DFT results

crystal, symmetry, case, theory, result, experimental value
Li3LuF6, "P312, trigonal", -, r2SCAN+rVV10, formation enthalpy -3.62 eV atom⁻¹, -
Li2Y3O5, "C2/m, monoclinic", "wavelength: 633, thickness: 200", DFT (PBEsol), b* 28; CIELAB chroma 34; solar absorptivity of a planar surface 64 %; light transmittance τ_v of a layer of thickness 200 nm under daylight illumination 5 %; hyperbolic bandwidth 1.19 eV; reflectance difference between polarizations at 633 nm 64 points, -
full-Heusler LiPd2Ge, -, -, r2SCAN meta-GGA, density ρ 8.88 g/cm3; decomposition energy (negative if stable) -23 meV/atom; crystal binding energy relative to isolated atoms 4.00 eV atom⁻¹; DOS at E_F 0.41 per eV per atom, -
Rb2NaSc(BO3)2, "P-3m1, trigonal", -, "r2SCAN, on the structure from HSE06, of the electrons alone, at long wavelengths", index of refraction computed with r²SCAN 1.734; Δn (r2SCAN) 0.123, -
LiY2Sn6, "Cmmm, orthorhombic", -, r2SCAN meta-GGA, frequency of the highest optical mode at q = 0 neglecting LO–TO splitting 425 cm-1; minimum optical vibrational frequency 33 cm-1; frequency of Y vibrating in phase with its periodic images 126 cm-1, -
RaSn2P2, "P42mc, tetragonal", element: Ra, "PBEsol, harmonic", "lowest Γ-point optical phonon frequency (PBEsol, negative if imaginary) 26 cm-1; highest Γ-point phonon frequency without LO-TO splitting (PBEsol) 307 cm-1; lowest phonon frequency at cell-doubling q-points (PBEsol, negative if imaginary) 21 cm-1; GGA-PBEsol frequency of the leading phonon instability (negative, 0 if absent) 0 cm-1; ω_max (PBEsol phonons) 321 cm-1; mean vibrational frequency calculated with the PBEsol functional 146 cm-1", -
HgCl, I4/mmm, -, HSE06 hybrid DFT, theoretical energy gap 3.31 eV, band gap = 3.5 eV
Rh2Be, "I4/mmm, tetragonal", -, anisotropic Eliashberg theory in r2SCAN, anisotropic Eliashberg T_c (r2SCAN) 3.8 K, -
Pd2BiSb, P-6m2, species: O2, r2SCAN meta-GGA, energy released on O2 uptake 4.28 eV per molecule; relative mass taken up as O2 in the first step 3.5 %, -
TlF-I, P4/nmm, -, rev-vdW-DF2, total magnetic moment per atom 0.00 μB/atom, -
YTiO3Cl, "P4/nmm, tetragonal", -, r2SCAN meta-GGA, theoretical energy gap 2.74 eV, -
Na3Y(BO3)2, "P212121, orthorhombic", -, r2SCAN meta-GGA, r2SCAN full-QHA average linear CTE at 300 K 8.5 10⁻⁶/K; fraction of the positive contribution to thermal expansion canceled by modes with negative Grüneisen parameters at 300 K (r2SCAN) 26 %; r2SCAN linear CTE along the least expanding axis at 300 K -28.1 10⁻⁶/K, -
LiPH2, Imm2, -, r2SCAN+rVV10, density ρ 1.14 g/cm3; decomposition energy (negative if stable) 113 meV/atom; crystal binding energy relative to isolated atoms 2.65 eV atom⁻¹, -
BaPt3Se4, "P4/m, tetragonal", -, HSE06 hybrid DFT, theoretical smallest direct gap 2.16 eV, -
Th5BBi3, "P63/mcm, hexagonal", -, "PBEsol, quasi-harmonic to first order", average linear thermal expansion coefficient at 300 K (PBEsol) 9.8 10⁻⁶/K; average linear thermal expansion coefficient from 300 to 1000 K calculated with PBEsol 10.2 10⁻⁶/K; mode-averaged Grüneisen parameter at 300 K calculated with the PBEsol functional 1.66; PBEsol temperature derivative of pressure at constant volume at 300 K 2.43 MPa/K, -
Lu2Ni2Sn, Immm, -, r2SCAN meta-GGA, density ρ 10.43 g/cm3; decomposition energy (negative if stable) 20 meV/atom; crystal binding energy relative to isolated atoms 4.83 eV atom⁻¹; DOS at E_F 0.63 per eV per atom, -
Na2SO4, "C2, monoclinic", -, r2SCAN meta-GGA, static k value 5.8, Na2SO4 (Fddd): static permittivity = 7.9 (298 K)
RbBiF6, "P42/m, tetragonal", -, r2SCAN meta-GGA, static k value 6.6, -
LaNiBi, F-43m, -, r2SCAN meta-GGA, theoretical smallest direct gap 0.88 eV, -
NbSeCl, "R3m, rhombohedral", "gap: own, wavelength: 589, thickness: 500", r2SCAN meta-GGA, birefringence (λ = 589 nm) 1.971, -
TlLaSe2, "P63/mmc, hexagonal", temperature: 300, "Boltzmann equation in PET-MAD, on a structure that the potential relaxed and DFT didn't", "ratio of coherences' conductivity κ_C to total lattice thermal conductivity at 300 K (Boltzmann equation, machine-learned force field) 7 %; relative contribution of four-phonon processes to the scattering of heat-carrying modes at 300 K, from the Boltzmann transport equation with a machine-learned potential 20 %; MFP below which phonons contribute 50% of κ_lat at 300 K (ML potential, BTE) 5.1 nm", -
Na2MgH4, "Fd-3m, cubic", -, r2SCAN meta-GGA, atomic volume 13.3 Å^3/atom, -
YBrCl4, "P21, monoclinic", -, r2SCAN+rVV10, density ρ 3.36 g/cm3; decomposition energy (negative if stable) 8 meV/atom; crystal binding energy relative to isolated atoms 3.68 eV atom⁻¹, -
CsMgBr3, P63/mmc, -, DFT-LDA, density ρ 4.45 g/cm3, -